Calculated properties

Compound	Space group	System	lab value	Method	Remark	Result
CuAl	P4/mmm	-	-	PET-OMat-S (machine-learned potential)	doubtful: it relaxed to a cell whose proportions differ from the given one's by over 8%	lowest optical phonon frequency at Γ (imaginary shown as negative) 214.1 cm^-1
ordered Cd0.5Zn0.5S	P-4m2	-	-	DFT-r2SCAN	-	lowest optical phonon frequency at Γ (imaginary shown as negative) 70.06 cm^-1
ordered NaCl0.75Br0.25	I4/mmm	(100) in-plane biaxial strain of +0.75%	-	DFT-PBE	-	lowest optical phonon frequency at Γ (imaginary shown as negative) 70.65 cm^-1; average electronic part of the relative permittivity 2.560; zero-frequency electronic refractive index (directional average) 1.600
Sr2MgBiO6	Fm-3m	-	-	DFT-r2SCAN	-	lowest optical phonon frequency at Γ (imaginary shown as negative) -127.1 cm^-1
B4 MgO	-	(11-20) in-plane biaxial strain of +1.5%	-	rigid-ion Morse (force field)	-	lowest optical phonon frequency at Γ (imaginary shown as negative) 149.1 cm^-1
NiMoP2	P63/mmc	-	-	MACE-MPA-0 (machine-learned potential)	-	lowest optical phonon frequency at Γ (imaginary shown as negative) 93.45 cm^-1
CdCl2	R-3m	-	-	PET-OMat-S+D3(BJ) (machine-learned potential)	-	lowest optical phonon frequency at Γ (imaginary shown as negative) 124.4 cm^-1
BiScO3	Pm-3m	pressure: 5 GPa	-	DFT-PBEsol	-	lowest optical phonon frequency at Γ (imaginary shown as negative) -234.6 cm^-1; n_e − n_o 0.000
Cu2InAlO4	P-3m1	(10-10) biaxial strain, ε_∥ = +2%, ε_⊥ = 0	-	PET-OMAD-S+D3(BJ) (machine-learned potential)	-	lowest optical phonon frequency at Γ (imaginary shown as negative) 52.26 cm^-1
InB3N4	P3m1	-	-	DFT-r2SCAN	-	lowest optical phonon frequency at Γ (imaginary shown as negative) 119.5 cm^-1
Si3C5	P-43m	-	-	SevenNet-l3i5 (machine-learned potential)	-	lowest optical phonon frequency at Γ (imaginary shown as negative) 363.4 cm^-1
wurtzite ZnSe	-	-	-	MACE-MPA-0+D3(BJ) (machine-learned potential)	-	lowest optical phonon frequency at Γ (imaginary shown as negative) 53.38 cm^-1
cubic SrTiO3	Pm-3m	(001) in-plane biaxial strain of +3%	unstrained SrTiO3 (Pm-3m): electronic permittivity 6.1 (from refractive index squared)	r²SCAN+D3(BJ)	-	lowest optical phonon frequency at Γ (imaginary shown as negative) -233.9 cm^-1; average electronic part of the relative permittivity 5.690
Zr3Mo3Si2	R32	-	-	PET-OMAD-S (machine-learned potential)	-	lowest optical phonon frequency at Γ (imaginary shown as negative) 110.8 cm^-1
HfTe2	-	2D sheet, +1% in-plane biaxial strain	-	PW91	-	lowest optical phonon frequency at Γ (imaginary shown as negative) 83.21 cm^-1
Mg3SbBi	P3m1	+1.6% biaxial strain in the (0001) plane, other dimensions held	-	DFT-r2SCAN	-	lowest optical phonon frequency at Γ (imaginary shown as negative) 63.84 cm^-1
PbSiP2	R3m	at 2 GPa	-	PBE+D3(BJ)	doubtful: the k-mesh, or the interpolation on it, may be too coarse	lowest optical phonon frequency at Γ (imaginary shown as negative) 56.62 cm^-1
SiC2	P-3m1	(0001) in-plane biaxial strain of -0.5%	-	non-SCC DFTB (tight binding)	-	lowest optical phonon frequency at Γ (imaginary shown as negative) 226.6 cm^-1
cuprite (Cu2O)	-	-	-	DFT-PBEsol	-	lowest optical phonon frequency at Γ (imaginary shown as negative) 64.58 cm^-1
calcite-type ScBO3	-	-	-	DFT-PBE	-	lowest optical phonon frequency at Γ (imaginary shown as negative) 182.8 cm^-1; average electronic part of the relative permittivity 3.907
ordered PbS0.5Se0.5	P4/mmm	+3% strain along [001], no Poisson relaxation	-	MACE-MPA-0 (machine-learned potential)	-	lowest optical phonon frequency at Γ (imaginary shown as negative) -72.26 cm^-1
Cs2RbF3	I4/mmm	-	-	SevenNet-l3i5 (machine-learned potential)	-	lowest optical phonon frequency at Γ (imaginary shown as negative) 38.49 cm^-1
Cd6SeSTe4	C222	-	-	PET-MAD-S 1.6+D3(BJ) (machine-learned potential)	-	lowest optical phonon frequency at Γ (imaginary shown as negative) 29.05 cm^-1
NbMo	Cmmm	[010]–[100] shear strain: +1.5%	-	DFT-PBE	-	lowest optical phonon frequency at Γ (imaginary shown as negative) 190.0 cm^-1